| Compound | Symmetry | System | Functional | Remark | Result |
|---|---|---|---|---|---|
| rubidium platinum sulfide Rb₂Pt₃S₄ | Fmmm, #69 | valence-band holes | r²SCAN + SOC | - | absolute Seebeck coefficient S(T = 600 K) at doping level N = 1e+18 cm⁻³ 666 μV K⁻¹; absolute Seebeck coefficient S(T = 600 K) at doping level N = 1e+19 cm⁻³ 468 μV K⁻¹; absolute Seebeck coefficient S(T = 600 K) at doping level N = 1e+20 cm⁻³ 278 μV K⁻¹; absolute Seebeck coefficient S(T = 600 K) at doping level N = 1e+21 cm⁻³ 118 μV K⁻¹ |
| B6As | R-3m | electrons | r²SCAN + SOC | - | absolute Seebeck coefficient S(T = 600 K) at doping level N = 1e+18 cm⁻³ -579 μV K⁻¹; absolute Seebeck coefficient S(T = 600 K) at doping level N = 1e+19 cm⁻³ -382 μV K⁻¹; absolute Seebeck coefficient S(T = 600 K) at doping level N = 1e+20 cm⁻³ -196 μV K⁻¹; absolute Seebeck coefficient S(T = 600 K) at doping level N = 1e+21 cm⁻³ -66 μV K⁻¹ |
| LaRhO3 | Pnma | electrons | r²SCAN + SOC | The undoped crystal's own electrons and holes change the coefficient by 10 μV/K or more up to 10¹⁸ per cm³ at 600 K and up to 10¹⁹ at 900 K, and the second set's often at heavier doping and lower temperature too. Those values hang on the gap, and on giving electrons and holes the same relaxation time. r2SCAN usually makes a gap too narrow. HSE06 gives these bands a gap of 2.12 eV | absolute Seebeck coefficient S(T = 600 K) at doping level N = 1e+18 cm⁻³ -772 μV K⁻¹; absolute Seebeck coefficient S(T = 600 K) at doping level N = 1e+19 cm⁻³ -610 μV K⁻¹; absolute Seebeck coefficient S(T = 600 K) at doping level N = 1e+20 cm⁻³ -412 μV K⁻¹; absolute Seebeck coefficient S(T = 600 K) at doping level N = 1e+21 cm⁻³ -220 μV K⁻¹ |
| MoTeO₆ | R3̄, #148 | negative charge carriers (e⁻) | r²SCAN + SOC | - | absolute Seebeck coefficient S(T = 600 K) at doping level N = 1e+18 cm⁻³ -649 μV K⁻¹; absolute Seebeck coefficient S(T = 600 K) at doping level N = 1e+19 cm⁻³ -451 μV K⁻¹; absolute Seebeck coefficient S(T = 600 K) at doping level N = 1e+20 cm⁻³ -258 μV K⁻¹; absolute Seebeck coefficient S(T = 600 K) at doping level N = 1e+21 cm⁻³ -101 μV K⁻¹ |
| θ-tantalum nitride | P6̄m2, #187 | valence-band holes | r²SCAN + SOC | The undoped crystal's own electrons and holes change the coefficient by 10 μV/K or more up to 10¹⁹ per cm³ at 300 K, up to 10²⁰ at 600 K and up to 10²⁰ at 900 K, and the second set's often at heavier doping and lower temperature too. Those values hang on the overlap, and on giving electrons and holes the same relaxation time. r2SCAN can close a real gap. HSE06 gives these bands no gap | absolute Seebeck coefficient S(T = 600 K) at doping level N = 1e+18 cm⁻³ 38 μV K⁻¹; absolute Seebeck coefficient S(T = 600 K) at doping level N = 1e+19 cm⁻³ 43 μV K⁻¹; absolute Seebeck coefficient S(T = 600 K) at doping level N = 1e+20 cm⁻³ 69 μV K⁻¹ |
| yttrium aluminum oxide Y₄Al₄O₁₁ | P1, #1 | valence-band holes | HSE06 + SOC | - | absolute Seebeck coefficient S(T = 600 K) at doping level N = 1e+18 cm⁻³ 633 μV K⁻¹; absolute Seebeck coefficient S(T = 600 K) at doping level N = 1e+19 cm⁻³ 434 μV K⁻¹; absolute Seebeck coefficient S(T = 600 K) at doping level N = 1e+20 cm⁻³ 237 μV K⁻¹; absolute Seebeck coefficient S(T = 600 K) at doping level N = 1e+21 cm⁻³ 61 μV K⁻¹ |
| layered lithium niobite | - | negative charge carriers (e⁻) | r²SCAN + SOC | - | absolute Seebeck coefficient S(T = 600 K) at doping level N = 1e+18 cm⁻³ -793 μV K⁻¹; absolute Seebeck coefficient S(T = 600 K) at doping level N = 1e+19 cm⁻³ -595 μV K⁻¹; absolute Seebeck coefficient S(T = 600 K) at doping level N = 1e+20 cm⁻³ -399 μV K⁻¹; absolute Seebeck coefficient S(T = 600 K) at doping level N = 1e+21 cm⁻³ -216 μV K⁻¹ |
| cadmium zinc selenide CdZn₂Se₃ | Cc, #9 | negative charge carriers (e⁻) | r²SCAN + SOC | - | absolute Seebeck coefficient S(T = 600 K) at doping level N = 1e+18 cm⁻³ -314 μV K⁻¹; absolute Seebeck coefficient S(T = 600 K) at doping level N = 1e+19 cm⁻³ -139 μV K⁻¹; absolute Seebeck coefficient S(T = 600 K) at doping level N = 1e+20 cm⁻³ -43 μV K⁻¹ |
| tantalum oxyphosphate (TaO(PO₄)) | Pnma, #62 | valence-band holes | r²SCAN + SOC | - | absolute Seebeck coefficient S(T = 600 K) at doping level N = 1e+18 cm⁻³ 749 μV K⁻¹; absolute Seebeck coefficient S(T = 600 K) at doping level N = 1e+19 cm⁻³ 551 μV K⁻¹; absolute Seebeck coefficient S(T = 600 K) at doping level N = 1e+20 cm⁻³ 352 μV K⁻¹; absolute Seebeck coefficient S(T = 600 K) at doping level N = 1e+21 cm⁻³ 148 μV K⁻¹ |
| magnesium nitride (Mg₃N₂) | Ia3̄, #206 | valence-band holes | r²SCAN + SOC | - | absolute Seebeck coefficient S(T = 600 K) at doping level N = 1e+18 cm⁻³ 847 μV K⁻¹; absolute Seebeck coefficient S(T = 600 K) at doping level N = 1e+19 cm⁻³ 649 μV K⁻¹; absolute Seebeck coefficient S(T = 600 K) at doping level N = 1e+20 cm⁻³ 451 μV K⁻¹; absolute Seebeck coefficient S(T = 600 K) at doping level N = 1e+21 cm⁻³ 253 μV K⁻¹ |
| ruthenium aluminum silicide Ru₃Al₂Si₃ | P1̄, #2 | valence-band holes | r²SCAN + SOC | The undoped crystal's own electrons and holes change the coefficient by 10 μV/K or more up to 10¹⁸ per cm³ at 300 K, up to 10¹⁹ at 600 K and up to 10²⁰ at 900 K, and the second set's often at heavier doping and lower temperature too. Those values hang on the gap, and on giving electrons and holes the same relaxation time. HSE06 gives these bands a gap of 0.60 eV | absolute Seebeck coefficient S(T = 600 K) at doping level N = 1e+18 cm⁻³ 173 μV K⁻¹; absolute Seebeck coefficient S(T = 600 K) at doping level N = 1e+19 cm⁻³ 211 μV K⁻¹; absolute Seebeck coefficient S(T = 600 K) at doping level N = 1e+20 cm⁻³ 143 μV K⁻¹; absolute Seebeck coefficient S(T = 600 K) at doping level N = 1e+21 cm⁻³ 59 μV K⁻¹ |
| AuOF | R3̄, #148 | negative charge carriers (e⁻) | HSE06 + SOC | - | absolute Seebeck coefficient S(T = 600 K) at doping level N = 1e+18 cm⁻³ -702 μV K⁻¹; absolute Seebeck coefficient S(T = 600 K) at doping level N = 1e+19 cm⁻³ -503 μV K⁻¹; absolute Seebeck coefficient S(T = 600 K) at doping level N = 1e+20 cm⁻³ -306 μV K⁻¹; absolute Seebeck coefficient S(T = 600 K) at doping level N = 1e+21 cm⁻³ -113 μV K⁻¹ |